Computed values

Calculations on TiMgS$_3$ in P1 with r²SCAN yield a heat of formation of -1.46 eV atom⁻¹.
Calculations on Al$_2$Ga$_3$P$_2$As$_3$ in Imm2 with PBE yield a heat of formation of -0.43 eV atom⁻¹.